Relaxed structures from a DFT study of Zr(NMe2)4 adsorbed on bare bixbyite In2O3(111)

They can include metastable forms and reference structures, such as a clean host or a free molecule. Learned potentials proposed many of the starting structures, and made any amorphous part.

A slab (C8H24In48N4O72Zr), relaxed in r2SCAN+rVV10 with the first 40 atoms held:
157
Lattice="14.3236 0 0 -7.1618 12.4046 0 0 0 32" pbc="T T F"
O -0.072 6.263 5
O 1.769 9.211 5
O -1.705 9.331 5
O 3.417 6.011 5.369
O -3.668 6.436 5.37
O 0.243 12.359 5.369
O 10.505 0.03 5.508
O 8.788 2.981 5.468
O 1.933 3.287 5.507
O 5.347 3.3 5.468
O 7.343 6.12 5.468
O 9.039 9.083 5.508
In -0.003 8.268 5.784
In 6.966 1.944 5.857
In 9.152 5.06 5.857
In 5.36 5.396 5.857
In -1.804 5.543 5.966
In 3.259 8.071 5.965
In -1.462 11.191 5.966
In 10.611 2.016 6.104
In 3.6 2.203 6.105
In 1.517 5.307 6.093
In 7.268 8.181 6.105
In -3.327 8.433 6.094
In 1.802 11.065 6.093
In 0.326 2.225 6.333
In -5.4 11.005 6.333
In 5.066 11.575 6.333
O 1.904 0.682 6.372
O 12.775 1.308 6.37
O 6.798 10.41 6.373
O 5.116 0.781 6.595
O 11.085 4.04 6.595
O 5.277 7.579 6.595
O -0.346 4.232 6.854
O 3.665 9.989 6.854
O -3.326 10.585 6.854
O 1.596 7.308 7.069
O -1.633 7.364 7.07
O 0.03 10.133 7.069
O 5.462 5.035 7.942
O 7.212 2.192 7.954
O 8.816 5.157 7.961
O 10.523 1.825 8.235
O 3.468 2.379 8.233
O 7.494 8.206 8.231
O 1.927 4.866 8.366
O -3.902 8.281 8.372
O 1.979 11.655 8.357
O 0.308 1.998 8.473
O -5.598 11.133 8.471
O 5.284 11.683 8.465
In 5.61 7.128 8.739
In 2.041 0.82 8.822
In 5.344 1.285 8.752
In 12.582 1.366 8.812
In 10.527 4.007 8.774
In 6.848 10.216 8.829
In 7.157 4.131 8.961
In -0.006 4.157 8.984
In -3.58 10.323 8.973
In 3.582 10.342 8.964
In 1.733 6.914 9.124
In -2.045 7.411 9.147
In 0.304 10.458 9.107
In 8.714 1.143 9.177
In 3.794 4.282 9.17
In 8.972 6.975 9.195
O 1.882 9.024 9.448
O -0.316 6.262 9.526
O -1.567 9.53 9.474
O -1.938 3.405 9.588
O 5.18 9.031 9.582
O -3.257 12.372 9.582
O 6.824 0.059 9.711
O 3.83 6.447 9.674
O 10.825 5.881 9.801
O 5.512 3.11 9.982
O 8.854 3.205 9.966
O 7.08 6.061 9.972
O 1.617 0.897 10.873
O 12.715 0.956 10.866
O 7.107 10.554 10.884
O 0.305 4.046 11.121
O -3.842 10.083 11.098
O 3.5 10.692 11.086
O 9.027 0.689 11.347
O 3.227 4.223 11.324
O 9.118 7.529 11.307
O 1.641 6.979 11.407
O -1.862 7.57 11.553
In 2.105 9.105 11.583
In -1.76 9.657 11.6
O 0.363 10.256 11.598
In -0.256 6.064 11.724
In 7.041 0.078 11.838
In -1.545 2.953 11.809
In 3.721 6.269 11.794
In -3.842 12.234 11.847
In 1.792 2.728 11.947
In 5.345 9.618 11.867
In 11.046 0.199 11.965
In 10.654 6.188 11.96
In 8.597 9.493 11.975
In 8.927 2.874 12.057
In 5.149 3.207 12.075
In 7.313 6.339 12.065
In 14.312 0.004 12.155
O 8.897 4.95 12.445
O -1.889 11.576 12.45
O 6.951 2.135 12.483
O 5.504 5.29 12.485
O 3.813 8.251 12.464
O 3.644 1.832 12.581
O 10.882 2.257 12.561
O -2.002 4.938 12.551
O 6.889 8.326 12.616
O 0.055 2.012 12.943
O -5.47 11.347 12.953
O 5.374 11.485 12.963
H -3.547 8.917 13.713
H 1.879 4.88 13.897
N 0.115 6.086 13.986
H 1.818 7.352 14.013
H 0.374 3.973 14.114
H -1.96 8.215 14.067
N -3.563 6.828 14.175
H 0.264 8.186 14.168
C -3.021 8.178 14.342
C 0.889 4.906 14.387
C 0.813 7.282 14.452
H 8.804 7.609 14.482
H 8.946 5.856 14.648
Zr -1.897 5.421 14.717
C 9.454 6.798 14.846
H 10.247 2.62 14.889
H 12.459 1.485 15.061
H 10.147 4.349 15.187
N 12.089 3.539 15.324
H -3.119 8.523 15.376
H -0.459 2.435 15.518
C 10.659 3.428 15.507
H 1.075 4.897 15.471
H 0.928 7.281 15.541
C 12.793 2.328 15.678
H 9.567 6.935 15.929
H -1.079 8.208 16.222
H 10.388 3.26 16.56
H 12.614 2.07 16.733
N -1.601 6.198 16.651
C -1.25 7.544 17.068
H -1.992 4.361 17.615
H -0.335 7.546 17.68
H -2.041 7.992 17.689
C -1.729 5.388 17.857
H -0.788 5.376 18.428
H -2.499 5.796 18.529

A slab (C8H24In48N4O72Zr), relaxed in r2SCAN+rVV10 with the first 40 atoms held:
157
Lattice="14.3236 0 0 -7.1618 12.4046 0 0 0 32" pbc="T T F"
O -0.072 6.263 5
O 1.769 9.211 5
O -1.705 9.331 5
O 3.417 6.011 5.369
O -3.668 6.436 5.37
O 0.243 12.359 5.369
O 10.505 0.03 5.508
O 8.788 2.981 5.468
O 1.933 3.287 5.507
O 5.347 3.3 5.468
O 7.343 6.12 5.468
O 9.039 9.083 5.508
In -0.003 8.268 5.784
In 6.966 1.944 5.857
In 9.152 5.06 5.857
In 5.36 5.396 5.857
In -1.804 5.543 5.966
In 3.259 8.071 5.965
In -1.462 11.191 5.966
In 10.611 2.016 6.104
In 3.6 2.203 6.105
In 1.517 5.307 6.093
In 7.268 8.181 6.105
In -3.327 8.433 6.094
In 1.802 11.065 6.093
In 0.326 2.225 6.333
In -5.4 11.005 6.333
In 5.066 11.575 6.333
O 1.904 0.682 6.372
O 12.775 1.308 6.37
O 6.798 10.41 6.373
O 5.116 0.781 6.595
O 11.085 4.04 6.595
O 5.277 7.579 6.595
O -0.346 4.232 6.854
O 3.665 9.989 6.854
O -3.326 10.585 6.854
O 1.596 7.308 7.069
O -1.633 7.364 7.07
O 0.03 10.133 7.069
O 5.463 5.028 7.936
O 7.212 2.189 7.952
O 8.83 5.164 7.968
O 10.531 1.824 8.235
O 3.464 2.377 8.232
O 7.497 8.209 8.227
O 1.913 4.871 8.373
O -3.902 8.278 8.366
O 1.976 11.654 8.351
O 0.304 2.004 8.475
O -5.592 11.13 8.472
O 5.288 11.687 8.465
In 5.609 7.131 8.732
In 2.04 0.819 8.823
In 5.344 1.284 8.753
In 12.582 1.369 8.823
In 10.527 4.009 8.779
In 6.85 10.217 8.828
In 7.158 4.129 8.96
In -0.016 4.163 8.991
In -3.573 10.318 8.982
In 3.585 10.351 8.963
In 1.732 6.921 9.123
In -2.054 7.4 9.125
In 0.299 10.449 9.113
In 8.717 1.138 9.171
In 3.792 4.281 9.163
In 8.97 6.978 9.198
O 1.887 9.033 9.44
O -1.563 9.48 9.514
O -1.946 3.417 9.606
O -0.336 6.279 9.56
O 5.182 9.035 9.576
O -3.255 12.367 9.581
O 6.823 0.05 9.708
O 3.834 6.444 9.658
O 10.851 5.89 9.83
O 5.512 3.107 9.977
O 8.856 3.192 9.951
O 7.069 6.062 9.955
O 1.619 0.903 10.871
O 12.712 0.973 10.877
O 7.112 10.558 10.88
O 0.283 4.052 11.132
O -3.828 10.076 11.104
O 3.505 10.705 11.083
O 9.034 0.691 11.348
O 3.218 4.22 11.306
O 9.115 7.532 11.284
O 1.661 6.99 11.366
In 2.117 9.114 11.576
In -1.751 9.639 11.647
O 0.371 10.26 11.591
In 7.043 0.07 11.837
In -1.55 2.974 11.835
In -0.224 6.072 11.75
In 3.721 6.269 11.78
O -1.845 7.567 11.806
In -3.838 12.234 11.85
In 1.79 2.732 11.95
In 5.351 9.624 11.86
In 11.051 0.211 11.979
In 8.919 2.86 12.047
In 10.629 6.17 11.987
In 7.298 6.343 12.043
In 8.605 9.492 11.971
In 5.146 3.204 12.069
In 14.314 0.006 12.153
O 8.86 4.932 12.35
O 3.825 8.253 12.446
O 6.944 2.124 12.475
O 5.495 5.286 12.474
O -1.886 11.573 12.458
O 3.642 1.833 12.58
O 10.882 2.281 12.583
O 6.891 8.325 12.606
O -1.985 4.965 12.707
O 0.054 2.012 12.944
O -5.469 11.351 12.945
O 5.378 11.486 12.96
H -3.584 8.807 13.735
H 2.066 4.861 13.828
N 0.312 6.069 13.944
H 2.076 7.259 13.942
H 0.553 8.165 13.995
H 0.551 3.961 14.096
N -3.803 6.745 14.169
H 9.082 8.295 14.176
C 1.081 4.889 14.336
C 1.056 7.26 14.349
C -4.167 8.141 14.377
Zr -1.806 5.84 14.699
H 8.558 6.104 14.71
H -1.624 9.044 14.656
H -1.04 2.78 14.751
H 9.799 4.866 14.856
C 9.606 5.933 14.986
H 1.295 4.885 15.414
H 1.137 7.332 15.439
H -4.005 8.456 15.414
H 11.792 2.255 15.528
C -1.635 2.874 15.662
C -1.38 8.844 15.704
H -0.371 9.245 15.886
N -1.99 4.254 15.956
H 9.706 6.195 16.048
N -1.45 7.431 16.005
H -2.072 9.438 16.317
H -1.044 2.442 16.481
H 10.636 3.75 17.113
C 11.562 4.338 17.182
H -3.036 5.369 17.413
C -0.956 7.201 17.354
H 0.051 7.627 17.487
H -0.893 6.136 17.579
H -2.187 3.949 18.034
H -1.602 7.674 18.108
